DFT results

Task: estimate the LDA result for tetragonal WN [I4/mmm] (+1.2% biaxial strain in the (001) plane).
Answer: D(E) averaged from about 0.2 eV below to about 0.2 eV above EF 0.455 states/eV per atom, E(ε) − E(0) 7.782 meV atom⁻¹ and mean in-plane stress σ∥ (positive = tensile) 8.681 GPa

Q: What does LDA give for hexagonal NbCoSi [P-62m]?
A: The D(E) averaged from about 0.2 eV below to about 0.2 eV above EF is 0.841 states/eV per atom.

Q: What does revPBE give for rock-salt InAs [Fm-3m]?
A: The D(E) averaged from about 0.2 eV below to about 0.2 eV above EF is 0.640 states/eV per atom, the Fermi velocity averaged over the Fermi surface is 7.597 10⁵ m/s, the VRH shear modulus G is 24.42 GPa, the E_VRH is 64.23 GPa, the energy difference ΔE with respect to the zincblende phase is 222.0 meV atom⁻¹ and the ν_VRH is 0.315.
Experiment gives InAs (F-43m) a shear modulus of 28 GPa, a Young's modulus of 74 GPa and a Poisson's ratio of 0.28 (polycrystal).

Q: What does PBEsol give for CuIn2 [I4/mmm]?
A: The D(E) averaged from about 0.2 eV below to about 0.2 eV above EF is 0.386 states/eV per atom and the Fermi velocity averaged over the Fermi surface is 11.78 10⁵ m/s.